First-principles data

When Pu$_3$SeI$_7$ (P3m1) is calculated with r2SCAN+rVV10, the electrons per atom (filled shells, Pu 6d) is 2.0, the electrons per atom (filled shells, Pu 5f) is 5.3, the band centre from the valence band top (filled shells, Pu 5f) is -0.60 eV, the electrons per atom (filled shells, Se 4p) is 4.4, the band centre from the valence band top (filled shells, Se 4p) is -1.84 eV and the electrons per atom (filled shells, I 5p) is 5.1.